Simulation summary

With PET-MAD-S 1.6 (machine-learned potential), we obtain for Bi_Si (next to 2 Co and 2 Ni) in Co3NiSi8 (cobalt nickel silicide) (P4/mmm) (1-in-32 replacement) a substitutional energy of 3.44 eV.

With r²SCAN+SOC, we obtain for the (001) surface of RbSrCl3 (rubidium strontium chloride) (Pnma) (7.6 Å slab) a valence band maximum below the vacuum level of 6.95 eV.

Calculations on F_O (site 3 of 4) in K2CdP2O7 (C2/c) (1-in-14 replacement) with DFT-r2SCAN yield a lattice parameter a of 9.851 Å, a unit-cell parameter b of 5.733 Å, a c of 13.28 Å, an average distance from the dopant atom to the nearest neighboring atom of 1.591 Å and a relative change in volume per atom of 7.360 %.

Calculations on Ag substituting for Sr in Sr2SnO4 (P42/ncm) (1 in 8) with MACE-MPA-0 (machine-learned potential) yield a substitutional energy of 6.28 eV.

With DFT (LDA), we obtain for ScTe (scandium telluride) (P63/mmc) an electronic density of states near the Fermi level (within about 0.4 eV) of 0.678 states/eV per atom.

With SevenNet-0 (machine-learned potential), we obtain for the Au-Cu compound Au5Cu4 (I4/mmm) a lowest zone-center optical phonon frequency (negative if imaginary) of 39.54 cm-1.

With r²SCAN+SOC, we obtain for Sb_Se in AgCuIn2Se4 (silver copper indium selenide) (I-42m) (1-in-16 replacement) (remark: doubtful: it includes the strain energy of another functional's geometry) a substitutional energy of 1.46 eV.

Calculations on the Ag-Al compound Ag2Al (P2/m) with DFT-r2SCAN yield a calculated energy gap of 0.00 eV.

With HISS, we obtain for the (100) surface of Be3ZnO4 (I-42m) (10.0 Å film) a valence band maximum below the vacuum level of 8.20 eV.

Calculations on GeSi3C (R-3m) with DFT-r2SCAN yield a calculated energy gap of 0.00 eV.

With DFT-r2SCAN, we obtain for Ga_Si (8-fold site) in BaPd6Si4 (barium palladium silicide) (P-6m2) (1-in-12 replacement) a substitutional energy of -0.22 eV.

Calculations on the (11-20) surface of Hg2Zn3Te5 (mercury zinc telluride) (R3m) (4.4 Å slab) with DFT-PBEsol yield a conduction band minimum below the vacuum level of 3.47 eV.

Calculations on the Ru-Ir-Co compound RuIr2Co (P4/mmm) with MACE-MPA-0 (machine-learned potential) yield a C44 of 227.9 GPa, a Poisson's ratio (Hill) of 0.242, a longitudinal wave speed c_L in a polycrystal of 5.954 km/s, a transverse sound velocity v_t of the polycrystalline aggregate of 3.474 km/s and a Θ_D (elastic) of 480.5 K.

With GAM, we obtain for neutral Vac_Ac in a sheet of AcPtI (actinium platinum iodide) (24 atoms/cell) (remark: doubtful: the moment doesn't fit the electron count, so bands are partly filled on this k-mesh) a calculated max. energy gap near E_F of 0.832 eV and a calculated highest occupied to lowest unoccupied eigenvalue gap of 0.000 eV.

With HSEsol, we obtain for the (110) surface of Zr-Ru compound Zr4Ru (I4/m) (11.0 Å slab) a calculated energy gap of 0.00 eV.

With DFT-r2SCAN, we obtain for neutral Vac_Mo in HfMoAs (hafnium molybdenum arsenide) (P31m) (27 atoms/cell) an electronic density of states near the Fermi level (within about 0.4 eV) of 0.461 states/eV per atom.